DFT results

formula, system, method, remark, result
TiN(111) with NH adsorbed at 100% of the lattice positions that the next N atoms would occupy, "C atom (in C9H21O3Ti; bonded to H, O and 2 C; one of 3 alike) of the adsorbed product of the step N-H* + Ti(OiPr)4 → N-Ti(OiPr)3* + iPrOH, surface concentration Γ = 1.08 nm⁻²", RPBE ΔSCF on r2SCAN+rVV10 geometries, not checked against measurements; an idealized termination; the product may have lower forms; the hole is probably overscreened in this small cell, "core-level C 1s binding-energy shift (relative to C bonded to H, O and 2 C in gaseous Ti(OiPr)4, after adding the adsorbate-free surface's work function) -1.54 eV"
clean MgO(100) surface, "C atom (bonded to 3 H and N; one of 8 alike) of intact adsorbed Hf(NMe2)4, surface concentration Γ = 0.71 nm⁻²", r2SCAN ΔSCF on r2SCAN+rVV10 geometries, not checked against measurements, "core-level C 1s binding-energy shift relative to C bonded to 3 H and N in gaseous Hf(NMe2)4, a mean over 8 such atoms -0.89 eV; ΔE_IS(C 1s) relative to C bonded to 3 H and N in gaseous Hf(NMe2)4, averaged over 8 such atoms 0.02 eV; ΔE_FS(C 1s) vs. ⟨C(3 H, N)⟩ over 8 atoms in Hf(NMe2)4(g) -0.91 eV"
α-cristobalite SiO2(101) with 4.9 Q³ silanols/nm², "C atom (in a molecule with no bond to the surface; bonded to 2 H and 2 C; one of 2 alike) of intact adsorbed BuNH2, surface concentration Γ = 0.61 nm⁻²", PBEsol ΔSCF on r2SCAN+rVV10 geometries, not checked against measurements, "core-level C 1s binding-energy shift (relative to C bonded to 2 H and 2 C in gaseous BuNH2, a mean over 2 such atoms) -0.31 eV"
OH-terminated amorphous InGaZnO4 (6.9 OH nm⁻²), "C atom (in C8H19N2OW; bonded to N and 3 C; one of 2 alike) of the adsorbed product of the step O-W(NtBu)2(NMe2)* + H2O → O-W(NtBu)2(OH)* + HNMe2 (earlier: W(NtBu)2(NMe2)2 binds at O-H and loses NMe2 as HNMe2), surface concentration Γ = 0.86 nm⁻²", PBEsol ΔSCF on r2SCAN+rVV10 geometries, "not checked against measurements; one small patch, and a learned potential made the glass; the surface is metastable, as it has a lower form; the product may have lower forms", core-level C 1s binding-energy shift (relative to C bonded to N and 3 C in gaseous W(NtBu)2(NMe2)2) -0.33 eV